Computed values

- Zn$_5$TeSe$_4$ (I-4m2, tetragonal): DD-RSH-CAM with spin-orbit coupling theoretical excess of the least direct gap over the band gap by DD-RSH-CAM 0.00 eV
- AgCd$_2$InS$_4$ (I-42m, tetragonal): DD-RSH-CAM with spin-orbit coupling theoretical excess of the least direct gap over the band gap by DD-RSH-CAM 0.00 eV
- SnI$_4$ (tin(IV) iodide) (P2$_1$/c, monoclinic): DD-RSH-CAM with spin-orbit coupling theoretical excess of the least direct gap over the band gap by DD-RSH-CAM 0.06 eV
- PtGeS (Pca2$_1$, orthorhombic): DD-RSH-CAM with spin-orbit coupling theoretical excess of the least direct gap over the band gap by DD-RSH-CAM 0.53 eV
- MgCdSi$_2$As$_4$ (I-4, tetragonal): DD-RSH-CAM with spin-orbit coupling theoretical excess of the least direct gap over the band gap by DD-RSH-CAM 0.00 eV
- Y$_3$ScO$_6$ (R-3, rhombohedral): DD-RSH-CAM with spin-orbit coupling theoretical excess of the least direct gap over the band gap by DD-RSH-CAM 0.00 eV
- Lu$_2$ZrO$_5$ (C2/c, monoclinic): DD-RSH-CAM with spin-orbit coupling theoretical excess of the least direct gap over the band gap by DD-RSH-CAM 0.09 eV
- LiYS$_2$ (R-3m, rhombohedral): DD-RSH-CAM with spin-orbit coupling theoretical excess of the least direct gap over the band gap by DD-RSH-CAM 1.16 eV
- Rb$_2$HgSnSe$_4$ (I-42m, tetragonal): DD-RSH-CAM with spin-orbit coupling theoretical excess of the least direct gap over the band gap by DD-RSH-CAM 0.00 eV
- InCl3 (C2/m): DD-RSH-CAM with spin-orbit coupling theoretical excess of the least direct gap over the band gap by DD-RSH-CAM 0.06 eV
- BaLa$_2$ZnS$_5$ (I4/mcm, tetragonal): DD-RSH-CAM with spin-orbit coupling theoretical excess of the least direct gap over the band gap by DD-RSH-CAM 0.00 eV
- Mg2CdTe3 (Cc): DD-RSH-CAM with spin-orbit coupling theoretical excess of the least direct gap over the band gap by DD-RSH-CAM 0.00 eV
- pyrochlore neodymium hafnate: DD-RSH-CAM (remark: 4f levels left out) theoretical excess of the least direct gap over the band gap by DD-RSH-CAM 0.04 eV
- Sr$_2$Nb$_2$O$_7$ (strontium pyroniobate) (Cmc2$_1$, orthorhombic): DD-RSH-CAM with spin-orbit coupling theoretical excess of the least direct gap over the band gap by DD-RSH-CAM 0.22 eV
- Ba2CdAs2 (Ibam): DD-RSH-CAM with spin-orbit coupling theoretical excess of the least direct gap over the band gap by DD-RSH-CAM 0.17 eV
- InNbO$_4$ (indium niobate) (P2/c, monoclinic): DD-RSH-CAM with spin-orbit coupling theoretical excess of the least direct gap over the band gap by DD-RSH-CAM 0.16 eV